Simulation summary

[DFT (r2SCAN)] Y5RuSi2 in Pbam: plasma frequency = 1.96 eV, rms Fermi velocity ⟨v_F²⟩^(1/2) = 2.25 ×10⁵ m/s, interconnect figure of merit ρλ = 31.4 ×10⁻¹⁶ Ω m², minimum plasma energy ħω_p = 1.70 eV, plasma frequency along the direction where it is highest = 2.35 eV, product of bulk resistivity and mean free path (ρ0λ) along the optimal axis = 22.5 ×10⁻¹⁶ Ω m²
[DFT (r2SCAN)] ZrTi2Au in Ama2: plasma frequency = 2.00 eV, rms Fermi velocity ⟨v_F²⟩^(1/2) = 1.96 ×10⁵ m/s, interconnect figure of merit ρλ = 26.1 ×10⁻¹⁶ Ω m², minimum plasma energy ħω_p = 1.80 eV, plasma frequency along the direction where it is highest = 2.15 eV, product of bulk resistivity and mean free path (ρ0λ) along the optimal axis = 22.3 ×10⁻¹⁶ Ω m²
[DFT (r2SCAN)] Sc3Fe8Al in R3m: plasma frequency = 2.13 eV, rms Fermi velocity ⟨v_F²⟩^(1/2) = 2.07 ×10⁵ m/s, interconnect figure of merit ρλ = 24.8 ×10⁻¹⁶ Ω m², minimum plasma energy ħω_p = 1.41 eV, plasma frequency along the direction where it is highest = 2.42 eV, product of bulk resistivity and mean free path (ρ0λ) along the optimal axis = 20.3 ×10⁻¹⁶ Ω m²
[DFT (r2SCAN)] Sc3RuRh2Al3 in P-62m: plasma frequency = 3.35 eV, rms Fermi velocity ⟨v_F²⟩^(1/2) = 3.19 ×10⁵ m/s, interconnect figure of merit ρλ = 15.2 ×10⁻¹⁶ Ω m², minimum plasma energy ħω_p = 3.09 eV, plasma frequency along the direction where it is highest = 3.82 eV, product of bulk resistivity and mean free path (ρ0λ) along the optimal axis = 12.8 ×10⁻¹⁶ Ω m²
[DFT (r2SCAN)] Fe9Rh7 in Pm-3m: plasma frequency = 5.07 eV, rms Fermi velocity ⟨v_F²⟩^(1/2) = 4.53 ×10⁵ m/s, interconnect figure of merit ρλ = 12.5 ×10⁻¹⁶ Ω m², spin polarisation of the current = 59 %
[DFT (r2SCAN)] Pd6Zn5Al in Immm: plasma frequency = 6.98 eV, rms Fermi velocity ⟨v_F²⟩^(1/2) = 10.5 ×10⁵ m/s, interconnect figure of merit ρλ = 11.3 ×10⁻¹⁶ Ω m², minimum plasma energy ħω_p = 5.80 eV, plasma frequency along the direction where it is highest = 8.69 eV, product of bulk resistivity and mean free path (ρ0λ) along the optimal axis = 7.62 ×10⁻¹⁶ Ω m²
[DFT (r2SCAN)] Y3Mg3PdPt2 in P-62m: plasma frequency = 3.34 eV, rms Fermi velocity ⟨v_F²⟩^(1/2) = 3.13 ×10⁵ m/s, interconnect figure of merit ρλ = 16.0 ×10⁻¹⁶ Ω m², minimum plasma energy ħω_p = 2.74 eV, plasma frequency along the direction where it is highest = 4.29 eV, product of bulk resistivity and mean free path (ρ0λ) along the optimal axis = 9.61 ×10⁻¹⁶ Ω m²
[DFT (r2SCAN)] NiPtP in Pmn2_1: plasma frequency = 3.72 eV, rms Fermi velocity ⟨v_F²⟩^(1/2) = 4.43 ×10⁵ m/s, interconnect figure of merit ρλ = 16.5 ×10⁻¹⁶ Ω m², minimum plasma energy ħω_p = 3.24 eV, plasma frequency along the direction where it is highest = 4.34 eV, product of bulk resistivity and mean free path (ρ0λ) along the optimal axis = 12.4 ×10⁻¹⁶ Ω m²
[DFT (r2SCAN)] Au2AgGa in P4/mmm: plasma frequency = 7.78 eV, rms Fermi velocity ⟨v_F²⟩^(1/2) = 12.4 ×10⁵ m/s, interconnect figure of merit ρλ = 10.3 ×10⁻¹⁶ Ω m², minimum plasma energy ħω_p = 7.28 eV, plasma frequency along the direction where it is highest = 8.02 eV, product of bulk resistivity and mean free path (ρ0λ) along the optimal axis = 9.94 ×10⁻¹⁶ Ω m²
[DFT (r2SCAN)] BaIn2Sn3 in P6/mmm: plasma frequency = 6.91 eV, rms Fermi velocity ⟨v_F²⟩^(1/2) = 10.9 ×10⁵ m/s, interconnect figure of merit ρλ = 12.0 ×10⁻¹⁶ Ω m², minimum plasma energy ħω_p = 5.77 eV, plasma frequency along the direction where it is highest = 8.74 eV, product of bulk resistivity and mean free path (ρ0λ) along the optimal axis = 8.14 ×10⁻¹⁶ Ω m²
[DFT (r2SCAN)] NiMo6Se8 in P1: plasma frequency = 0.59 eV, rms Fermi velocity ⟨v_F²⟩^(1/2) = 1.51 ×10⁵ m/s, interconnect figure of merit ρλ = 231 ×10⁻¹⁶ Ω m², minimum plasma energy ħω_p = 0.42 eV, plasma frequency along the direction where it is highest = 0.76 eV, product of bulk resistivity and mean free path (ρ0λ) along the optimal axis = 149 ×10⁻¹⁶ Ω m²
[DFT (r2SCAN)] Y3AgAl in Cmcm: plasma frequency = 1.82 eV, rms Fermi velocity ⟨v_F²⟩^(1/2) = 2.15 ×10⁵ m/s, interconnect figure of merit ρλ = 36.1 ×10⁻¹⁶ Ω m², minimum plasma energy ħω_p = 1.24 eV, plasma frequency along the direction where it is highest = 2.05 eV, product of bulk resistivity and mean free path (ρ0λ) along the optimal axis = 29.5 ×10⁻¹⁶ Ω m²
[DFT (r2SCAN)] ZrPtSn in P6_3mc: plasma frequency = 1.34 eV, rms Fermi velocity ⟨v_F²⟩^(1/2) = 2.96 ×10⁵ m/s, interconnect figure of merit ρλ = 121 ×10⁻¹⁶ Ω m², minimum plasma energy ħω_p = 0.93 eV, plasma frequency along the direction where it is highest = 1.51 eV, product of bulk resistivity and mean free path (ρ0λ) along the optimal axis = 116 ×10⁻¹⁶ Ω m²
[DFT (r2SCAN)] La6IrPt3 in P2_1/c: plasma frequency = 1.68 eV, rms Fermi velocity ⟨v_F²⟩^(1/2) = 1.97 ×10⁵ m/s, interconnect figure of merit ρλ = 38.1 ×10⁻¹⁶ Ω m², minimum plasma energy ħω_p = 1.62 eV, plasma frequency along the direction where it is highest = 1.73 eV, product of bulk resistivity and mean free path (ρ0λ) along the optimal axis = 37.1 ×10⁻¹⁶ Ω m²
[DFT (r2SCAN)] Fe2P-type CoNiP: plasma frequency = 2.05 eV, rms Fermi velocity ⟨v_F²⟩^(1/2) = 2.44 ×10⁵ m/s, interconnect figure of merit ρλ = 32.0 ×10⁻¹⁶ Ω m², minimum plasma energy ħω_p = 2.05 eV, plasma frequency along the direction where it is highest = 2.06 eV, product of bulk resistivity and mean free path (ρ0λ) along the optimal axis = 26.2 ×10⁻¹⁶ Ω m²
[r2SCAN+rVV10] BaIn6Bi4 in P-6m2: plasma frequency = 2.16 eV, rms Fermi velocity ⟨v_F²⟩^(1/2) = 4.01 ×10⁵ m/s, interconnect figure of merit ρλ = 45.4 ×10⁻¹⁶ Ω m², minimum plasma energy ħω_p = 2.15 eV, plasma frequency along the direction where it is highest = 2.20 eV, product of bulk resistivity and mean free path (ρ0λ) along the optimal axis = 43.6 ×10⁻¹⁶ Ω m²